We ran r²SCAN on C_i–O_i in 4H-silicon carbide (space group P6_3mc) (4H polytype, charge 0, C1 symmetry, local vibrational mode: the 4th highest of 6) (remark: may lie within the host's longitudinal optical band) and found that its squared amplitude of the normalized mass-weighted eigenvector on a C atom close to the defect is 0.21, its fraction of the mode's kinetic energy on a C atom 1.48 Å from the defect's O atom is 0.17, its modal kinetic energy fraction (one C at 1.52 Å from the defect C) is 0.15, its fraction of the mode's kinetic energy localized on the defect's C atom is 0.12 and its fraction of the mode's kinetic energy on a Si atom 1.72 Å from the defect's C atom is 0.08.